Simulation summary

Task: estimate the r²SCAN+rVV10 result for Nb₃SIBr₃Cl₃ [P3m1, trigonal].
Answer: nearest neighbours (Nb–S) 2.40 Å, nearest neighbours (Nb–Cl) 2.42 Å, nearest neighbours (Nb–Br) 2.70 Å and nearest neighbours (Nb–I) 2.97 Å

Task: estimate the r²SCAN result for Mg₂NCl [R3̄m, rhombohedral].
Answer: nearest neighbours (Mg–N) 2.15 Å and nearest neighbours (Mg–Cl) 2.74 Å

Task: estimate the r²SCAN+U result for CsInNpCl6 [P312].
Answer: nearest neighbours (Np–Cl) 2.62 Å, nearest neighbours (In–Cl) 3.14 Å and nearest neighbours (Cs–Cl) 3.51 Å

Q: What does r²SCAN give for HfTiSi [P4/nmm, tetragonal]?
A: The nearest neighbours (Ti–Ti) is 2.66 Å, the nearest neighbours (Ti–Si) is 2.67 Å and the nearest neighbours (Hf–Si) is 2.76 Å.

Q: What does r²SCAN give for Sc₂Cu₂Ga [P4/mbm, tetragonal]?
A: The nearest neighbours (Cu–Cu) is 2.46 Å, the nearest neighbours (Sc–Cu) is 2.64 Å and the nearest neighbours (Cu–Ga) is 2.74 Å.

Q: What does r²SCAN give for In₁₂GaSn₃ [P4/mmm, tetragonal]?
A: The nearest neighbours (In–Ga) is 3.15 Å, the nearest neighbours (In–In) is 3.15 Å and the nearest neighbours (In–Sn) is 3.15 Å.

Task: estimate the r²SCAN result for VMoPt₆ [C2/m, monoclinic].
Answer: nearest neighbours (Mo–Pt) 2.73 Å, nearest neighbours (Pt–Pt) 2.74 Å and nearest neighbours (V–Pt) 2.75 Å

Q: What does r²SCAN give for Sc₂NbRu₅B₂ [P4/mbm, tetragonal]?
A: The nearest neighbours (Ru–B) is 2.21 Å, the nearest neighbours (Nb–Ru) is 2.64 Å and the nearest neighbours (Sc–B) is 2.73 Å.

Task: estimate the r²SCAN+U result for Rb2MnV2O7 [P42/mnm].
Answer: nearest neighbours (V–O) 1.65 Å, nearest neighbours (Mn–O) 2.03 Å and nearest neighbours (Rb–O) 2.79 Å

Task: estimate the r²SCAN result for KTl₂F₈ [C2/m, monoclinic].
Answer: nearest neighbours (F–F) 1.94 Å, nearest neighbours (Tl–F) 2.15 Å and nearest neighbours (K–F) 2.76 Å

Q: What does r²SCAN give for La₂ZnPtO₆ [R3̄, rhombohedral]?
A: The nearest neighbours (Pt–O) is 2.02 Å, the nearest neighbours (Zn–O) is 2.06 Å and the nearest neighbours (La–O) is 2.39 Å.

Task: estimate the r²SCAN result for Sm₂Co₁₇H₃ [R3̄m, rhombohedral].
Answer: nearest neighbours (Co–H) 1.83 Å, nearest neighbours (Co–Co) 2.30 Å and nearest neighbours (Sm–H) 2.42 Å

Task: estimate the r²SCAN result for La₂ScAl₃ [R3̄m, rhombohedral].
Answer: nearest neighbours (Sc–Al) 2.93 Å and nearest neighbours (La–Al) 3.43 Å

Q: What does r²SCAN give for ZrFe₄Pt [F4̄3m, cubic]?
A: The nearest neighbours (Fe–Fe) is 2.44 Å, the nearest neighbours (Fe–Pt) is 2.87 Å and the nearest neighbours (Zr–Fe) is 2.87 Å.

Q: What does r²SCAN give for Ti₆GeBi₂ [P6̄2m, hexagonal]?
A: The nearest neighbours (Ti–Ge) is 2.53 Å and the nearest neighbours (Ti–Bi) is 2.82 Å.

Task: estimate the r²SCAN result for Bi3In4S10 [P-1].
Answer: nearest neighbours (In–S) 2.53 Å and nearest neighbours (Bi–S) 2.58 Å

Q: What does r²SCAN give for Sc₄Pd₂CuAl [R3̄m, rhombohedral]?
A: The nearest neighbours (Sc–Cu) is 2.75 Å, the nearest neighbours (Sc–Pd) is 2.78 Å and the nearest neighbours (Sc–Al) is 2.90 Å.

Task: estimate the r²SCAN result for La3Ta2As2N4 [I4/mmm].
Answer: nearest neighbours (Ta–N) 2.09 Å, nearest neighbours (Ta–As) 2.53 Å and nearest neighbours (La–N) 2.69 Å

Q: What does r²SCAN give for Sc6AsP2Te3 [C2/m]?
A: The nearest neighbours (Sc–P) is 2.64 Å, the nearest neighbours (Sc–As) is 2.70 Å and the nearest neighbours (Sc–Te) is 2.95 Å.

Q: What does r²SCAN+rVV10 give for C₁₂H₁₁Cl₂HgNO₃ [P1̄, triclinic]?
A: The nearest neighbours (H–C) is 1.08 Å, the nearest neighbours (C–O) is 1.21 Å, the nearest neighbours (N–C) is 1.32 Å, the nearest neighbours (C–C) is 1.37 Å and the nearest neighbours (Hg–Cl) is 2.38 Å.

Q: What does r²SCAN give for Ba₃AgZn [C2/m, monoclinic]?
A: The nearest neighbours (Zn–Zn) is 2.56 Å, the nearest neighbours (Ag–Ag) is 3.00 Å, the nearest neighbours (Ba–Zn) is 3.27 Å and the nearest neighbours (Ba–Ag) is 3.43 Å.

Q: What does r²SCAN give for Sc₂Ni₂Zn₃ [C2/m, monoclinic]?
A: The nearest neighbours (Ni–Zn) is 2.43 Å and the nearest neighbours (Sc–Ni) is 2.59 Å.

Q: What does r²SCAN+rVV10 give for C₁₂H₁₀Br₄ [P1̄, triclinic]?
A: The nearest neighbours (C–H) is 1.08 Å, the nearest neighbours (C–C) is 1.38 Å and the nearest neighbours (C–Br) is 1.96 Å.

Q: What does r²SCAN give for Co₂NiSi [I4̄m2, tetragonal]?
A: The nearest neighbours (Co–Co) is 2.43 Å, the nearest neighbours (Co–Ni) is 2.43 Å and the nearest neighbours (Co–Si) is 2.43 Å.

Q: What does r²SCAN give for Mg₃Pd₁₂Te [P4/mmm, tetragonal]?
A: The nearest neighbours (Mg–Pd) is 2.76 Å, the nearest neighbours (Pd–Pd) is 2.77 Å and the nearest neighbours (Pd–Te) is 2.80 Å.

Task: estimate the r²SCAN result for LaAu₉Ga₃ [C2/m, monoclinic].
Answer: nearest neighbours (Au–Ga) 2.55 Å, nearest neighbours (Ga–Ga) 2.70 Å and nearest neighbours (La–Au) 3.28 Å

Task: estimate the r²SCAN+rVV10 result for KYTeSe [R3m, rhombohedral].
Answer: nearest neighbours (Y–Se) 2.91 Å, nearest neighbours (Y–Te) 3.07 Å and nearest neighbours (K–Se) 3.31 Å

Task: estimate the r²SCAN result for Pd₂AuSe₃ [P3̄m1, trigonal].
Answer: nearest neighbours (Pd–Se) 2.45 Å and nearest neighbours (Pd–Au) 2.80 Å

Q: What does r²SCAN give for FeCo₇Ir₂ [P1̄, triclinic]?
A: The nearest neighbours (Co–Co) is 2.49 Å, the nearest neighbours (Co–Ir) is 2.53 Å and the nearest neighbours (Fe–Co) is 2.54 Å.

Task: estimate the r²SCAN result for AcPd2F8 [Immm].
Answer: nearest neighbours (Pd–F) 1.93 Å and nearest neighbours (Ac–F) 2.48 Å

Task: estimate the r²SCAN result for Rh₂Cu [C2/m, monoclinic].
Answer: nearest neighbours (Cu–Cu) 2.56 Å and nearest neighbours (Rh–Rh) 2.60 Å

Task: estimate the r²SCAN result for Sc3RhGa2AlGe2 [Amm2].
Answer: nearest neighbours (Rh–Al) 2.53 Å, nearest neighbours (Ga–Ge) 2.59 Å and nearest neighbours (Sc–Rh) 2.75 Å